Calculated properties

Ag2RuF6 (space group C2/m) by r2SCAN => average Ag Bader charge 0.84 e, average Ru Bader charge 2.19 e, average F Bader charge -0.65 e
Ti₄CoIn₃ (space group P4/mmm, #123) by r2SCAN => average Ti Bader charge 0.97 e, average Co Bader charge -1.37 e, average In Bader charge -0.83 e
HfZr₃N₄ (space group R3̄m, #166) by r2SCAN => average Hf Bader charge 2.11 e, average Zr Bader charge 1.95 e, average N Bader charge -1.99 e
Ti₈N₅ (space group P4̄m2, #115) by r2SCAN => average Ti Bader charge 1.22 e, average N Bader charge -1.95 e
Ti5Al2 (space group C2/m) by r2SCAN => average Ti Bader charge 0.44 e, average Al Bader charge -1.09 e
TlHgInI2 (space group P21/m) by r2SCAN+rVV10 => average Tl Bader charge 0.53 e, average Hg Bader charge -0.05 e, average In Bader charge 0.65 e, average I Bader charge -0.57 e
BaYAu (space group P4/nmm, #129) by r2SCAN => average Ba Bader charge 0.98 e, average Y Bader charge 1.46 e, average Au Bader charge -2.45 e
SrLa₂In₉ (space group P4/mmm, #123) by r2SCAN => average Sr Bader charge 1.24 e, average La Bader charge 1.23 e, average In Bader charge -0.41 e
SrZn₂Ge₂ (space group I4/mmm, #139) by r2SCAN => average Sr Bader charge 1.39 e, average Zn Bader charge -0.14 e, average Ge Bader charge -0.56 e
GaZr₅S₈ (space group C2/m, #12) by r2SCAN => average Ga Bader charge 0.63 e, average Zr Bader charge 1.92 e, average S Bader charge -1.28 e
Na₂Pr₄O₂Cl₉ (space group P2₁/m, #11) by r2SCAN => average Na Bader charge 0.90 e, average Pr Bader charge 2.04 e, average O Bader charge -1.39 e, average Cl Bader charge -0.80 e
CsSmS₂ (space group R3̄m, #166) by r2SCAN+rVV10 => average Cs Bader charge 0.79 e, average Sm Bader charge 1.96 e, average S Bader charge -1.37 e
Pd4Ag7Au (space group P-1) by r2SCAN => average Pd Bader charge -0.15 e, average Ag Bader charge 0.12 e, average Au Bader charge -0.27 e
ScZrCu3 (space group C2/m) by r2SCAN => average Sc Bader charge 1.52 e, average Zr Bader charge 1.36 e, average Cu Bader charge -0.96 e
LaC₂BrO₆ (space group C2/c, #15) by r2SCAN => average La Bader charge 2.35 e, average C Bader charge 2.39 e, average Br Bader charge 0.37 e, average O Bader charge -1.25 e
Ir₆Sn₅B₂ (space group P6̄2m, #189) by r2SCAN => average Ir Bader charge -0.81 e, average Sn Bader charge 0.88 e, average B Bader charge 0.22 e
RbRuOsO₆ (space group Imma, #74) by r2SCAN => average Rb Bader charge 0.92 e, average Ru Bader charge 2.12 e, average Os Bader charge 2.68 e, average O Bader charge -0.95 e
Ca4LaGa5 (space group P4/mmm) by r2SCAN => average Ca Bader charge 1.30 e, average La Bader charge 1.17 e, average Ga Bader charge -1.28 e
Ca2PbOsO6 (space group R3) by r2SCAN => average Ca Bader charge 1.60 e, average Pb Bader charge 1.38 e, average Os Bader charge 2.49 e, average O Bader charge -1.18 e
SrRh₂Zn₉ (space group I4₁/amd, #141) by r2SCAN => average Sr Bader charge 1.37 e, average Rh Bader charge -0.91 e, average Zn Bader charge 0.05 e
Mg₂Pt₅CuB₂ (space group P4/mbm, #127) by r2SCAN => average Mg Bader charge 1.67 e, average Pt Bader charge -0.79 e, average Cu Bader charge 0.25 e, average B Bader charge 0.18 e
NH₄AgMoS₄ (space group I4̄, #82) by r2SCAN+rVV10 => average Ag Bader charge 0.39 e, average Mo Bader charge 1.57 e, average N Bader charge -1.14 e, average H Bader charge 0.49 e, average S Bader charge -0.69 e
C16H12BrFO2S (space group P-1) by r2SCAN+rVV10 => average C Bader charge 0.06 e, average H Bader charge 0.07 e, average O Bader charge -1.24 e, average S Bader charge 1.41 e, average Br Bader charge -0.10 e, average F Bader charge -0.69 e
Cs₃ZnBr₅ (space group I4/mcm, #140) by r2SCAN+rVV10 => average Cs Bader charge 0.85 e, average Zn Bader charge 1.01 e, average Br Bader charge -0.71 e
Sr2Au7Zn12 (space group P-6) by r2SCAN => average Sr Bader charge 1.43 e, average Au Bader charge -1.00 e, average Zn Bader charge 0.35 e
K4Rh3IrO8 (space group R-3m) by r2SCAN => average K Bader charge 0.82 e, average Rh Bader charge 1.26 e, average Ir Bader charge 1.34 e, average O Bader charge -1.05 e
MgGe₂VO₆ (space group P2₁/c, #14) by r2SCAN+U => average Mg Bader charge 1.77 e, average Ge Bader charge 2.46 e, average V Bader charge 1.56 e, average O Bader charge -1.37 e
AgAl₄ (space group Immm, #71) by r2SCAN => average Ag Bader charge -0.87 e, average Al Bader charge 0.22 e
Ca4FeSn8 (space group Pmm2) by r2SCAN => average Ca Bader charge 1.35 e, average Fe Bader charge -0.19 e, average Sn Bader charge -0.65 e
Ca₂AgPuO₆ (space group C2/m, #12) by r2SCAN+U => average Ag Bader charge 0.77 e, average Ca Bader charge 1.62 e, average Pu Bader charge 2.69 e, average O Bader charge -1.12 e
FrNiAlF6 (space group Imma) by r2SCAN+U => average Fr Bader charge 0.96 e, average Ni Bader charge 1.52 e, average Al Bader charge 2.64 e, average F Bader charge -0.85 e
RbKOs₂O₈ (space group I4̄m2, #119) by r2SCAN => average Rb Bader charge 0.91 e, average K Bader charge 0.91 e, average Os Bader charge 2.58 e, average O Bader charge -0.87 e